{"formula": "Y4CoAu3", "sg": "P4/mmm", "xc": "DFT (r2SCAN)", "interband ε2 (0.5 eV)": 52, "interband ε2 (0.75 eV)": 44, "interband ε2 (1 eV)": 25, "interband ε2 (1.25 eV)": 14, "interband ε2 (1.5 eV)": 11, "interband ε2 (2 eV)": 7.6}
{"formula": "CaMo(BO3)2", "sg": "#15", "xc": "r²SCAN+U", "elastic constant (C46) [GPa]": 14.8}
{"formula": "Sr4Sn2Se9", "sg": "#55", "xc": "r²SCAN+rVV10", "energy above hull [meV/atom]": 4, "cohesive energy [eV/atom]": 4.07, "density [g/cm³]": 5.18, "formation energy with spin-orbit coupling [eV/atom]": -1.463, "observed": "density 5.2 g/cm³ (orthorhombic, 200 K, calculated from X-ray cell)"}
{"formula": "C4H3ClO4", "sg": "#14", "xc": "r²SCAN+rVV10 shifted to the HSE06 gap", "onset of direct absorption at 1 per μm [eV]": 4.92, "theoretical onset above band gap [eV]": 0.10, "onset of direct absorption at 10 per μm [eV]": 4.92, "direct absorption at 589 nm [per μm]": 0.00, "efficiency of an ideal solar cell 0.5 μm thick by direct absorption [%]": 0.0}